Computed values

[HSE06] gallium nitride, defect pair of a scandium dopant on a gallium site and a gallium vacancy defect, charge -2, spin 1/2, about C1 symmetry, nucleus: Ga with 4 N at 1.95 Å, 3.49 Å from the atom with the most spin (remark: the isotropic part lacks core polarization): principal ⁶⁹Ga hyperfine value (smallest in size) = -6.41 MHz, principal ⁶⁹Ga hyperfine value (middle in size) = -7.64 MHz, principal ⁶⁹Ga hyperfine value (largest in size) = -7.99 MHz